Simulation summary

crystal; symmetry; system; method; remark; result; lab value
Mg7Hg8NiO16; C2/m; -; r2SCANh; -; volume 13 Å³/atom; -
CuCdGaS3; Cm; point defect Hg_Ga; the study of a defect (r2SCAN, against HSE06's band edges, with one trapped carrier's self-interaction removed); -; "defect's formation energy in mid-gap, under the growth that favours it 0.17 eV; defect's formation energy in mid-gap on its cheapest site, under the growth that favours it 0.17 eV"; -
Y15AlGe16O56; Cm; -; HSE06; -; calculated band gap 5.1 eV; -
CsTlO; C2/m; -; the study of doping limits (r2SCAN+rVV10, against HSE06's band edges); -; n-type doping limit below the conduction-band bottom -0.36 eV; -
olivine-type Mg2SiS4; Pnma; -; r2SCAN+rVV10; -; formation energy -1.3 eV/atom; -
low-temperature orthorhombic lanthanum cuprate; -; point defect V_O^{0}, μ_O at the O-rich limit; r²SCAN; -; formation energy 3.2 eV; -
LiSiF5; P-1; -; r2SCAN+rVV10; -; formation energy -3.4 eV/atom; -
Sr2CoO4; I4/mmm; -; r²SCAN; -; formation energy -2.3 eV/atom; -
η-carbide Nb3Cr3C; -; (111) facet; PET-MAD, on structures that it relaxed and DFT didn't; on the Nb side of (111), next to Cr and Nb; energy of H2's fragments side by side by a learned potential, which relaxed the structures -1.95 eV; -
BiInO2; P63/mmc; (10-10) facet; r²SCAN; -; adsorption energy of Cl by r2SCAN -1.10 eV; -
chalcopyrite magnesium germanium arsenide; -; -; the study of doping limits (r2SCAN, against HSE06's band edges); -; "n-type doping limit below the conduction-band bottom 0.10 eV; p-type doping limit above the valence-band top 0.15 eV; higher doping limit 0.15 eV"; -
Ag2ZnSnTe2Se2; C2; -; r2SCAN+rVV10; -; bulk modulus 50 GPa; -
rubidium lead bromide; Cmcm; -; r2SCAN+rVV10; -; volume 35 Å³/atom; -
Ba3YRu2O9; P63/mmc; -; r²SCAN; -; volume 15 Å³/atom; -
TiMoB2; Amm2; (001) facet; r²SCAN; -; "adsorption energy of O by r2SCAN -2.24 eV; adsorption energy of C by r2SCAN -0.47 eV; adsorption energy of C less that of O by r2SCAN 1.773 eV"; -
Fe3Ni20B6; Fm-3m; -; r²SCAN; -; energy of the cheapest swap of two unlike atoms 0.62 eV; -
RbFe2P2; I4/mmm; interstitial Mg; r²SCAN; may include the filling of a band; "binding energy of one added Mg atom -1.37 eV; voltage for one added Mg atom -0.69 V"; -
Sr2BeSi2O7; P-421m; point defect V_Si^{0}; r²SCAN; -; change of the net moment by a vacancy 0.00 μB; -
W3I7; C2/c; -; r²SCAN; -; volume 39 Å³/atom; -
NbW2MoB4; Amm2; (211) facet; RPBE; -; "adsorption energy of H by RPBE -0.26 eV; adsorption energy of N by RPBE -1.19 eV; adsorption energy of H less that of N by RPBE 0.926 eV"; -
Mg6In2N; P4/mmm; point defect F_i; r²SCAN; -; "binding energy of one added F atom 4.32 eV; volume that one added F atom takes up 9.1 Å³; change of the cell's net moment with one F atom added 0.00 μB"; -
Sc5ZrCu4; P4/mmm; -; r²SCAN; -; "shear modulus 44 GPa; Young's modulus 112 GPa"; -
Sc3Si5; P-62m; -; PBEsol; -; bulk modulus 108 GPa; -
LiGdZn2Ge2; P-3m1; (01-12) facet; r²SCAN; -; work function 4.0 eV; -
Ti32ON32; P-43m; ISPIN = 1; r²SCAN; -; formation energy -1.9 eV/atom; -
BaCa7Ge16O40; Cm; -; r2SCANh; -; "calculated band gap with spin-orbit coupling 4.43 eV; density 5.26 g/cm³; energy above competing phases 30 meV/atom"; -
hexaindium heptasulfide; P21/m; point defect V_S^{0}, μ_S at the S-rich limit; r²SCAN; -; formation energy 2.1 eV; -
hexagonal cadmium telluride; -; (10-10) facet; band alignment in G0W0 (on r2SCAN's bands); -; "ionisation energy by G0W0 6.32 eV; electron affinity by G0W0 at the most stable face 4.47 eV"; "CdTe (F-43m): ionisation energy 5.7 eV; CdTe (zinc blende, F-43m): electron affinity 4.3 eV"
Cu2ZnGeTe3S; Cm; -; r2SCAN+rVV10; -; "elongation of the equilibrium shape 1.04; flatness of the equilibrium shape 1.06; share of the equilibrium shape on its main form of face 18 %; mean surface energy of the equilibrium shape 0.527 J/m²; formation energy of a 5 nm particle -0.166 eV per atom; sphericity of the equilibrium shape 0.96"; -
gadolinium pyrogermanate; P1; -; r²SCAN; the magnetic order is undecided; net magnetic moment 0.0 μB/atom; -
TbPdGa2; Cmcm; -; r²SCAN; -; volume 18 Å³/atom; -
NdPdAs; P63/mmc; -; r²SCAN; -; "shear modulus 43 GPa; Young's modulus 115 GPa"; -